Calculated properties

harmonic transition-state theory on optB88-vdW//rev-vdW-DF2 run on CH3OH* → CH3O* + H* on Ru(0001) precovered with 5.9 CH3/nm², 1.02 nm² cell (remark: the same calculation in rev-vdW-DF2 missed its lab check on clean surfaces' barriers; any barrier to entering the layer is left out) finished: log10 of the reactive sticking coefficient at 300 °C, neglecting site blocking by the layer = -1.6
harmonic transition-state theory on optB88-vdW//rev-vdW-DF2 run on reaction Mo(CH2CHCH2)Cp(CO)2* → Mo(cyclo[CCHCHCHCH])(CH2CHCH2)(CO)2* + H* on Mo(321) precovered with 10.8 NH per nm², 1.67 nm² cell (remark: the same calculation in rev-vdW-DF2 missed its lab check on clean surfaces' barriers; the barrier may be far too high, as the top wasn't joined to the reactant; any barrier to entering the layer is left out; no saddle, as the path falls straight to the products; may be too fast, as any rise to the separated fragments isn't counted) finished: log10 of the reactive sticking coefficient at 300 °C, neglecting site blocking by the layer = -4.4
harmonic transition-state theory on rev-vdW-DF2 run on the reaction CH3CH2OH* → CH3CHOH* + H* on Rh(111) precovered with 2.5 Me-amd per nm², 1.57 nm² cell, Me-amd: N,N'-dimethylacetamidinate (remark: this method missed its lab check on clean surfaces' barriers; any barrier to entering the layer is left out) finished: log10 of the reactive sticking coefficient at 300 °C, neglecting site blocking by the layer = -2.7
harmonic transition-state theory on RPBE//rev-vdW-DF2 run on reaction Ir(MeCp)(chd)* → Ir(chd)* + (MeCp)* on Ir(211) precovered with 7.7 NH per nm², 1.82 nm² cell, chd: 1,3-cyclohexadiene (remark: the barrier may be far too high, as the path may not begin at the reactant's lowest pose; may be too fast, as any rise to the separated fragments isn't counted) finished: log10 of the reactive sticking coefficient at 300 °C, neglecting site blocking by the layer = -29.3